r2SCAN molecular dynamics run on InGaAs₂, recoiling Ga atom, CuAu-ordered ZB, knock-on atom with 4 As neighbours, 144-atom box at 0 K, recoil direction [-0.41 -1 -0.02], 41° off the nearest bond, undeflected path passing 1.3 Å from the As atom 4.7 Å ahead, single 24.8 eV recoil run finished: ΔE_pot at 652.86 fs (relative to the pristine crystal) = 12.65 eV, ΔE_pot at 975.36 fs (relative to the pristine crystal) = 11.54 eV, ΔE_pot at 1462.86 fs (relative to the pristine crystal) = 10.22 eV
ωB97X-D3(BJ) run on gaseous IrH(EtCp)Br finished: μ_tot = 5.93 D
rev-vdW-DF2 run on (1̄11) facet of monoclinic HfO₂ hydroxylated to 2.3 terminal and 2.3 bridging OH sites per nm², band of the symmetric Hf-O stretch of O bonded to two Hf and Mo (mixed with the antisymmetric Mo-F stretch of F bonded to Hf and Mo; Hf-O stretch of OH bonded to two Hf; one mode per cell) at the reacting site before the step O-MoF5* + H2O → O-MoF4(OH)* + HF (earlier: MoF6 binds at O-H and loses F as HF), 1.3 nm² supercell (remark: such values missed their lab check in r2SCAN+rVV10; other bonds also changed, which the equation doesn't show; less sure, as it couples to atoms that were held) finished: harmonic wavenumber = 419 cm⁻¹
r2SCAN+rVV10 run on wz-AlN:Ca,Hf with 16.7% Ca and 16.7% Hf as percentages of all cation sites, film orientation (0001), biaxial strain +2%, one Al₃₂Ca₈Hf₈N₄₈ SQS, switching path: uniform, via layered hexagonal (remark: this method missed its lab check; real films switch at far lower fields) finished: intrinsic coercive field from max. dE/dP along the path, forward switching = 20.5 MV/cm, intrinsic switching field from the maximum slope of the energy path, backward = 20.7 MV/cm
harmonic transition-state theory on r2SCAN+rVV10//rev-vdW-DF2 run on (CH₃)₂NNH₂* dissociation into N(CH₃)₂* and NH₂* on F-precovered Rh(111) (9.9 F/nm²), 1.01 nm² surface supercell (remark: the same calculation in rev-vdW-DF2 missed its lab check on clean surfaces' barriers; the barrier may be too high, as the path starts above the reactants' lowest state; the slab's lower magnetic state isn't used; may be too fast, as any rise to the separated fragments isn't counted) finished: log10 of the forward rate constant in s⁻¹ at 200 °C = -1.5, log10 of the forward rate constant in s⁻¹ at 300 °C = 0.9, log10 of the forward rate constant in s⁻¹ at 400 °C = 2.6
r2SCAN+rVV10 run on a shorted capacitor of wurtzite Ga0.67Sc0.33N (0001) between B-ended TiB2(0001) electrodes, 8 cation planes thick, ordered alloy with zigzag chains of the rarer cation, AlB2-type TiB2 strained to fit the film, single domain, at the interface that the polarization points away from (remark: not checked against measurements; the electrode is strained by up to 5.3%; an electrode reconstructed; an interface reacted) finished: areal density of Sc(film)–B(electrode) contacts = 17.6 per nm², shortest Sc(film)–B(electrode) distance = 2.53 Å, mean separation of film Sc and electrode B atoms in contact across the interface = 2.74 Å
B3LYP-D4/C-PCM with no outer waters run on [Ga(C₃H₂O₄)₃]3- (solvent: water), octahedral, singlet, ligand bound by 6 carboxyl O; ligand, in any protonation state: malonate finished: minimum Ga–O_carboxyl bond distance = 1.982 Å, greatest interatomic distance between gallium and a carboxyl oxygen bonded to it = 1.987 Å
LAK on r2SCAN geometries run on amorphous In-Ga-Zn oxide (In:Ga:Zn = 5:1:6), O atom (bonded to 1 In and 3 Zn; 2.40 Å from the defect) at an O vacancy with one H 2.4 Å away (charge -1; as H on metal; the missing O was bonded to 1 In and 2 Zn; the metals nearest to the vacant site are Zn at 1.5 Å, Zn at 1.6 Å, In at 2.4 Å, Zn at 2.8 Å and Zn at 2.9 Å) (remark: such values missed their lab check; a learned potential made the glass; it may ionize in a larger cell; metals trap two of the electrons, and in HSE06 such forms are almost never as stable as charge +1) finished: ¹⁷O quadrupolar coupling constant C_Q = -1.82 MHz
HISS run on Ga_Si near the a-SiO₂/a-InGaZnO₄ interface (model 2), 2.8 Å deep in the a-SiO₂ layer measured from interface 1, bonded to 4 O (remark: one site in one model; a metastable level in HSE06; the same calculation in HSE06 missed its lab check) finished: (0/-1) charge transition level above the a-InGaZnO₄ VBM = 1.05 eV
r2SCAN+rVV10 on r2SCAN geometries run on Ru (P63/mmc), cleavage through a sheet of Se on Ru sites in the (0001) plane, 3.95 Se per nm² or 1 per 4 primitive cells of the plane, neutral cell, cut between atomic planes 2.13 Å apart (remark: not checked against measurements) finished: energy per unit cross-sectional area to cleave into two relaxed surfaces = 4.64 J/m²
HISS run on H interstitial near SiO₂ on both polar faces of Al₀.₂₅Ga₀.₇₅N, 0.0 Å into the amorphous SiO2 from interface 2, the N face, (000-1), of Al0.25Ga0.75N against SiO2, bonded to 1 O at charge +1, bonded to 1 N at charge -1, Fermi level at the VBM of Al0.25Ga0.75N, against H2 molecules (remark: one site in one model; its depth differs with its charge; not checked against measurements) finished: ΔH_f (q = +1) = -2.87 eV
r2SCAN-D4/SMD//B3LYP-D4 run on NH₃-mediated water attack that cleaves the Si–O bond of Si(CH₃)(OH)₂-OSi(OH)₃ (a molecular model of a low-κ organosilicate) in aqueous solution, explicit solvation by 3 further H2O, 1 mol dm⁻³ etchant, by an associative mechanism (remark: this method missed its lab check) finished: relative Gibbs energy of the pre-reactive complex (25 °C, separated reactants as zero) = -7.1 kJ/mol, Gibbs free energy of the first transition state (Si-O bond formation) relative to the separated reactants at 25 °C = 52.9 kJ/mol, ΔG(INT) vs. separated reactants (adduct, 25 °C) = 48.8 kJ/mol, relative free energy of TS2 at 25 °C (Si-O cleavage, separated reactants taken as zero) = 64.4 kJ/mol, ΔG_PC relative to isolated reactants (T = 25 °C) = 9.4 kJ/mol
ωB97M-V/SMD//B3LYP-D4 run on H₃PO₄-mediated water attack that cleaves the Si–O bond of Si(CH₃)₂F-OSiH₃ (a molecular model of a low-κ organosilicate) in aqueous solution, explicit solvation by 3 further H2O, 1 mol dm⁻³ etchant, by an associative mechanism (remark: this method missed its lab check) finished: relative Gibbs energy of the pre-reactive complex (25 °C, separated reactants as zero) = 31.2 kJ/mol, Gibbs free energy of the first transition state (Si-O bond formation) relative to the separated reactants at 25 °C = 63.7 kJ/mol, ΔG(INT) vs. separated reactants (adduct, 25 °C) = 61.1 kJ/mol, free energy at 25 °C of the transition state TS2 for Si–O cleavage with 2-fold H transfer relative to the reactants at infinite separation = 90.7 kJ/mol, ΔG_PC relative to isolated reactants (T = 25 °C) = 36.4 kJ/mol
r2SCAN+rVV10 run on exposed (100) plane of delta-phase ZnCl₂, ligand transfer Cl* + Hacac → acac* + HCl, which hands acac to a top Zn atom (originally bonded to 4 Cl), surface unit cell of 1.82 nm² finished: O-Zn separation at the saddle point (bond formed in the reaction) = 1.94 Å, H-Cl separation at the saddle point (bond formed in the reaction) = 1.40 Å, H-O separation at the saddle point (bond broken in the reaction) = 1.44 Å, Cl-Zn separation at the saddle point (bond broken in the reaction) = 4.12 Å, lower bound on the imaginary frequency of the first-order saddle point = 223 cm⁻¹
r²SCAN run on amorphous mixed oxide of indium, gallium and zinc in the atomic proportions 2:3:1, Ga atom (bonded to 4 O; 2.54 Å from the defect) at interstitial H (charge +1; as a hydroxyl; nearest metals Ga at 2.5 Å, In at 2.6 Å, Ga at 2.7 Å, In at 2.9 Å and Ga at 2.9 Å) (remark: such values missed their lab check; a learned potential made the glass) finished: ⁷¹Ga C_Q = 16.5 MHz, quadrupolar asymmetry parameter η_Q = 0.59
GGA-PBEsol run on CoFe (No. 221), under (112)[1̄1̄1] shear, all other stress components relaxed finished: minimum acoustic wave modulus ρv_min² (14% shear strain) = 22.9 GPa
RPBE run on diffusion of the Si self-interstitial along the (112)[1-10] symmetric tilt grain boundary in C11b WSi2 (remark: not checked against measurements) finished: migration barrier in the easiest direction minus the bulk's, plus the segregation energy = -3.50 eV
HSE run on Cl occupying the oxygen site in amorphous 3:1:1 In-Ga-Zn oxide, averaged over sites, E_F = CBM, ½Cl₂ and ½O₂ references (remark: a learned potential made the glass; not checked against measurements; some sites trap no further electrons) finished: charged-state formation energy (q = +1) = 1.29 eV
rev-vdW-DF2 run on adsorbate-free (001) face of monoclinic-phase WO₃, band of the W-O stretch of O bonded to Hf and W (one mode per cell) at the reacting site after the step HfCl4 → HfCl3* + Cl*, 1.1 nm² supercell (remark: such values missed their lab check in r2SCAN+rVV10; the product may have lower forms) finished: harmonic wavenumber = 779 cm⁻¹
ωB97M-V/C-PCM//B3LYP-D4 run on aqueous Si(OH)₂F-OSiH₃ + H₃PO₄ + H₃O⁺ reaction (Si–O cleavage, SiO₂ cluster model), 1 M pre-complexed etchant, +3 explicit H2O, associative route (remark: this method missed its lab check) finished: activation free energy at 25 °C (largest rise from the reactants or any earlier minimum) = 79.5 kJ/mol, decadic logarithm of the Eyring–Polanyi rate per bond in s⁻¹ at 25 °C with the pre-formed etchant complex at 1 mol dm⁻³ = -1.1
HSE run on O_As point defect close to the Al₂O₃/In₀.₅Ga₀.₅As(001) interface, As-terminated on the In₀.₅Ga₀.₅As side, 7.3 Å into the In₀.₅Ga₀.₅As from interface 1, the upper As-terminated (001) face of In₀.₅Ga₀.₅As against Al₂O₃, site bonded to 2 Ga + 2 In (remark: one site in one model; a metastable level; this method missed its lab check) finished: Fermi level position above the In₀.₅Ga₀.₅As VBM where the stable charge state changes between 0 and -1 = 0.38 eV, distance below the In₀.₅Ga₀.₅As CBM of the Fermi level at which charge states 0 and -1 have equal formation energy = 0.14 eV, (0/-1) charge transition level above the a-Al₂O₃ VBM = 4.44 eV, CTL (0/-1) depth below the a-Al₂O₃ CBM = 1.00 eV
r2SCAN molecular dynamics run on initially bare Ge(100), with buckled dimers (p(2×2)), then modified (added Cl: 3.1 per nm²), recoil ejection of GeCl from the surface, kick along the outward normal to the group GeCl as a whole, which has 3 Ge-Ge bonds to the surface and whose Ge lies 2.03 Å below the highest atom, 1.28 nm² cell at 0 K, one trajectory after a recoil of 6.1 eV finished: sum of the sphere-projected local magnetic moments on the GeCl at 16.24 fs = 0.00 Bohr magnetons, sum of the sphere-projected local magnetic moments on the GeCl at 33.82 fs = 0.00 Bohr magnetons, sum of the sphere-projected local magnetic moments on the GeCl at 57.56 fs = 0.18 Bohr magnetons, sum of the sphere-projected local magnetic moments on the GeCl at 82.61 fs = 0.15 Bohr magnetons, sum of the sphere-projected local magnetic moments on the GeCl at 109.41 fs = 0.14 Bohr magnetons, sum of the sphere-projected local magnetic moments on the GeCl at 145.13 fs = 0.19 Bohr magnetons
r²SCAN run on substitutional Be on the Ti site in amorphous TiB₂, sample mean, one value per site (remark: not checked against measurements; a learned potential made the glass; some hops differ from the host atom's; some hops end in hardly any well; sites were chosen for an easy hop of the host's atom) finished: ΔQ relative to Ti self-diffusion (ΔE_m − E_b, vacancy mechanism, E_b > 0 for attraction) = -1.30 eV
DD-r2SCAN run on alpha-quartz SiO₂ (No. 154), complex formed by a missing oxygen atom and a carbon dopant on a silicon site, M_tot = 0 μ_B at q = +2, M_tot = 1 μ_B at q = +1, metastable state at q = +1 (remark: one charge is never the lowest (negative U); an unsure charge correction; such values missed their lab check) finished: FWHM at 0 K of the luminescence from electron capture by a centre of charge +2 = 0.55 eV, emission bandwidth at 0 K for hole capture by a center of charge +1 = 1.00 eV
r2SCAN with semicore states run on amorphous Ga-Zn oxide (Ga:Zn = 1:5), O atom (bonded to 1 Ga and 3 Zn at 1.87 to 2.20 Å), defect-free, quenched sample 3 (remark: such values missed their lab check; a learned potential made the glass) finished: ¹⁷O quadrupolar coupling constant C_Q = 2.85 MHz
r2SCAN+rVV10//rev-vdW-DF2 run on H₂(ads) on (Al,Rh)-terminated RhAl(110) with Cl preadsorbed at 6.9 nm⁻², 1.01 nm² surface supercell (remark: the same calculation in rev-vdW-DF2 missed its lab check on clean surfaces) finished: adsorption energy ΔE_ads (exothermic negative) = -0.37 eV
r2SCAN with semicore states run on amorphous mixed oxide of indium, gallium and zinc in the atomic proportions 10:1:1, In atom (bonded to 5 O at 2.08 to 2.37 Å), melt-quench model no. 7, without defects (remark: such values missed their lab check, which had only other elements; a learned potential made the glass) finished: ¹¹⁵In nuclear quadrupole coupling constant (C_Q) = 251 MHz
r2SCAN with semicore states run on amorphous In-Zn mixed oxide with a molar In-to-Zn ratio of 1:5, Zn atom (bonded to 5 O at 2.01 to 2.16 Å), melt-quench model no. 4, without defects (remark: such values missed their lab check; a learned potential made the glass) finished: ⁶⁷Zn C_Q = 21.1 MHz
r²SCAN run on Ga₂O₃ (amorphous), O atom (bonded to 4 Ga; to 3 Ga without the defect; 2.51 Å from the defect) at interstitial H (charge -1; as H on metal; nearest metals Ga at 1.6 Å, Ga at 1.8 Å, Ga at 3.3 Å, Ga at 3.3 Å and Ga at 3.4 Å) (remark: such values missed their lab check; a learned potential made the glass; usually not the lowest form at this charge) finished: ¹⁷O quadrupolar coupling constant C_Q = 2.76 MHz, quadrupolar asymmetry parameter η_Q = 0.41
r²SCAN run on Ga₃AlP₄ (No. 215), rhodium dopant on an aluminum site, chemically ordered alloy finished: d_min(Rh–P), q = +2 = 2.28 Å, displacement of Rh from the lattice site in charge state +2 = 0.02 Å, d_min(Rh–P), q = +1 = 2.29 Å, displacement of Rh from the lattice site in charge state +1 = 0.09 Å
HSE run on MgO (Fm-3m), Ti on Mg's site, charge 0, spin 1, about C2h symmetry finished: total spin-up minus spin-down population of the Mg atoms = 0.06 electrons, total spin-up minus spin-down population of the O atoms = 0.26 electrons, total spin-up minus spin-down population of the Ti atoms = 1.68 electrons
LAK on r2SCAN geometries run on InGaZnO₄ in the R3m structure with 11.1% V occupancy of the Zn positions (dopant density 1.4×10²¹ cm⁻³), crystal with separate Ga and Zn layers, neutral dopants in a periodic supercell, undoped r2SCAN lattice parameters, without SOC (remark: the same calculation in HSE06 missed its lab check) finished: calculated E_g(doped) − E_g(undoped), taken between host-like band edges = 0.199 eV